HfSiO4 (hafnium silicate) (I41/amd), vanadium on the Hf site, charge +1, atom: Hf with 8 O at 2.11 to 2.37 Å, 3.6 Å from the defect / HSE06 ΔSCF on r2SCAN geometries (remark: such values missed their lab check, which had only other elements; the frozen core may make Hf's shifts 10 to 20% too large) / core-level Hf 4f binding-energy shift (relative to the perfect crystal) 0.26 eV
β-Si3N4(0001) with surface densities of 6.0 nm⁻² for OH and 6.0 nm⁻² for NH, ordered monolayer of the aminosilane C10H12F5NSi (O-H* + R-SiMe2(NMe2) → O-SiMe2R* + HNMe2, R = pentafluorophenyl), surface density 2 molecules per nm², 1 in each cell / rev-vdW-DF2 (remark: this kind of calculation missed its lab check; such changes were mostly too negative) / change in work function on coating (the step in the vacuum level, with no band bending) -0.53 eV
8-formula-unit BaZrO3 perovskite supercell with 6 Hf substituted for Zr, P4/mmm, one SQS, σij = 0 / DD-PBE0 on r2SCAN+rVV10 geometries (remark: not checked against measurements) / calculated band gap 5.40 eV
cubic Y2O3 (Ia-3), Sn on Y's site, on the Y site with 6 O neighbours at a mean 2.28 Å, net spin 1 μB at charge -2 and 0 μB at charge -3 / DD-r2SCAN + one-dimensional multiphonon theory with HSE06 coupling (remark: one charge is never the lowest (negative U); depends on where the coupling is taken; such values missed their lab check badly, and real capture can be far faster) / direct multiphonon capture cross-section at 300 K (electron capture at charge -2) 3.2e-21 cm²